AlB2-type TiB2 (P6/mmm), +2% biaxial strain in the (0001) plane, other dimensions held | PET-OMat-S (machine-learned potential) (remark: without LO-TO splitting) | ω_max(Γ) 809 cm⁻¹
epsilon-ZrH2 | DFT-PBEsol (remark: without LO-TO splitting) | ω_max(Γ) 1303 cm⁻¹
trigonal YOF, pressure: 10 GPa | SevenNet-0 (machine-learned potential) (remark: without LO-TO splitting) | ω_max(Γ) 480 cm⁻¹
HfZr3N4 (P-6m2, no. 187) | DFT (r2SCAN) (remark: without LO-TO splitting) | ω_max(Γ) 634 cm⁻¹
Cr2B (I4/mcm, no. 140) | PET-OMAD-S (machine-learned potential) (remark: without LO-TO splitting) | ω_max(Γ) 628 cm⁻¹
Al2PSb (P-4m2, no. 115) | DFT-PBEsol (remark: without LO-TO splitting) | ω_max(Γ) 385 cm⁻¹
YScN2 (P3m1, no. 156) | DFT-PBEsol (remark: without LO-TO splitting) | ω_max(Γ) 547 cm⁻¹
PdCuSn2 (P-3m1, no. 164) | DFT-PBEsol (remark: without LO-TO splitting) | ω_max(Γ) 223 cm⁻¹